HfThN2Te in P21/m by HSE06 → computed energy band gap 2.04 eV
NiY2P2 in P63/mmc by r2SCAN → ΔE_f -1.53 eV/atom
Ga3NiBa in I4mm by r2SCAN → cell volume per atom 20.7 Å3/atom
FeSeO4F in P-1 by r2SCAN+U → 3d orbital population per Fe atom (occupied states) 5.6, occupied Fe 3d band centre relative to the VBM -5.65 eV, 4p orbital population per Se atom (occupied states) 1.4, occupied Se 4p band centre relative to the VBM -5.47 eV, 2p orbital population per O atom (occupied states) 4.9, occupied O 2p band centre relative to the VBM -2.35 eV